Computed values

| formula | space group | theory | hole deformation potential [eV] |
|---|---|---|---|
| InTiTaO6 | P21/c | strained cells' levels (r2SCAN, without spin-orbit coupling) | 1.9 |